{"formula": "Se6Sn2Ti", "sg": "R-3", "xc": "vdW-DF2", "density of states within about 0.2 eV of the Fermi energy [states/eV per atom]": 0.659}
{"formula": "O2Sn", "case": "two-dimensional crystal, in-plane uniaxial ε = -1%, ⊥ shortest lattice translation", "xc": "rSCAN", "average electron effective mass [mₑ]": 0.35}
{"formula": "AlB2Ga3N6", "sg": "Cm", "case": "4 GPa", "xc": "DFT (PBEsol)", "longest N–neighbour distance in the first coordination sphere [Å]": 2.036, "dilatation ΔV/V [%]": -1.726}
{"formula": "CRu3Zr", "sg": "Pm-3m", "case": "6 GPa", "xc": "DFT (PBEsol)", "cell parameter a [Å]": 4.020, "calculated density [g/cm3]": 10.39, "mean nearest-neighbor separation [Å]": 2.176, "d_min(Ru–first shell) [Å]": 2.010, "longest Ru–neighbour distance in the first coordination sphere [Å]": 2.010, "dilatation ΔV/V [%]": -1.994}
{"formula": "La2O6SiZn", "sg": "P4/mmm", "xc": "DFT (PBEsol)", "calculated Eg [eV]": 0.65}
{"formula": "CdS4Zn3", "sg": "P3m1", "xc": "DFT (PBE)", "cell parameter a [Å]": 3.920, "lattice constant c [Å]": 12.96, "calculated density [g/cm3]": 4.206, "mean nearest-neighbor separation [Å]": 2.378, "d_min(Zn–first shell) [Å]": 2.349, "longest Zn–neighbour distance in the first coordination sphere [Å]": 2.388}
{"formula": "CuK2Sb", "sg": "Cmcm", "xc": "PET-OMAD-S (machine-learned potential)", "remark": "without LO-TO splitting", "highest Γ-point phonon frequency [cm⁻¹]": 244}
{"formula": "hexagonal CrSi2", "case": "(0001) in-plane biaxial strain of -2.25%", "experiment": "unstrained CrSi2 (C40, P6222): a = 4.42, c = 6.35 Å, density = 4910 kg/m³", "xc": "DFT (PBE)", "cell parameter a [Å]": 4.314, "lattice constant c [Å]": 6.450, "calculated density [g/cm3]": 5.184, "mean nearest-neighbor separation [Å]": 2.483, "d_min(Cr–first shell) [Å]": 2.486, "longest Cr–neighbour distance in the first coordination sphere [Å]": 2.495}
{"formula": "BaCaO2", "sg": "P4/mmm", "case": "lattice fixed to that of BaSrO2", "xc": "DFT (PBE)", "lowest ω_opt(Γ) (< 0 if imaginary) [cm⁻¹]": -211.5, "average high-frequency dielectric constant": 4.105}
{"formula": "ReTe4W", "sg": "P-6m2", "xc": "DFT-LDA", "density of states within about 0.2 eV of the Fermi energy [states/eV per atom]": 0.573}
{"formula": "Mg3O4Zn", "sg": "P4/mmm", "xc": "DFT (PBE)", "bulk modulus K [GPa]": 155}
{"formula": "AlBi2FeO6", "sg": "R3", "xc": "DFT (PBEsol)", "remark": "not the ground state", "cell parameter a [Å]": 5.486, "lattice constant c [Å]": 13.59, "calculated density [g/cm3]": 8.393, "mean nearest-neighbor separation [Å]": 2.001, "d_min(Bi–first shell) [Å]": 2.300, "longest Bi–neighbour distance in the first coordination sphere [Å]": 2.461}
{"formula": "B1 FNa", "case": "[110] axis strained uniaxially by +2%", "xc": "MACE-MPA-0 (machine-learned potential)", "strain energy per atom [meV atom⁻¹]": 1.107, "tension-positive uniaxial stress [GPa]": 1.332}
{"formula": "CoNi2PtSi4", "sg": "Pm", "case": "(010) in-plane biaxial strain of -1%", "xc": "GFN1-xTB (tight binding)", "remark": "doubtful: it relaxed to a cell whose proportions differ from the given one's by over 8%", "strain energy per atom [meV atom⁻¹]": 1.161, "average in-plane stress (σxx + σyy)/2 (tensile > 0) [GPa]": -1.410}
{"formula": "Al2CS", "sg": "R3m", "case": "(0001) in-plane biaxial strain of -2%", "xc": "MACE-MPA-0+D3(BJ) (machine-learned potential)", "strain energy per atom [meV atom⁻¹]": 12.58, "average in-plane stress (σxx + σyy)/2 (tensile > 0) [GPa]": -6.988}
{"formula": "BaO9Si3Ti", "sg": "P-6c2", "case": "(10-10) in-plane biaxial strain of -0.5%", "xc": "r²SCANh", "calculated direct band gap [eV]": 4.716}
{"formula": "Sr2IrCoO6", "sg": "I4/m", "xc": "revTPSS", "remark": "doubtful: it includes the strain energy of another functional's geometry", "formation energy per atom [eV atom⁻¹]": -1.69}
{"formula": "Co4MoTa", "sg": "F-43m", "xc": "MACE-MPA-0 (machine-learned potential)", "volume [A^3/atom]": 12.4}
{"formula": "Ge2O8PbSi", "sg": "P2", "case": "lattice fixed to that of SnGe2SiO8", "xc": "HSE06@PBE", "calculated direct band gap [eV]": 2.955}
{"formula": "N2SiZn", "sg": "R3m", "case": "(0001) biaxial strain, ε∥ = +2.4%, ε⊥ = 0", "xc": "PBE0@PBE", "calculated Eg [eV]": 2.61}
{"formula": "AsIn5P4", "sg": "Cm", "xc": "r2SCAN meta-GGA", "formation energy per atom [eV atom⁻¹]": -0.37}
{"formula": "TiC3O8", "sg": "C2", "xc": "DFT (PBEsol)", "formation energy per atom [eV atom⁻¹]": -1.47}
{"formula": "Cu2O4SnZn", "sg": "P4mm", "xc": "r2SCAN meta-GGA", "density of states within about 0.2 eV of the Fermi energy [states/eV per atom]": 0.263}
{"formula": "O6Pb2TiZr", "sg": "P4/mmm", "xc": "DFT (PBE)", "calculated direct band gap [eV]": 1.680}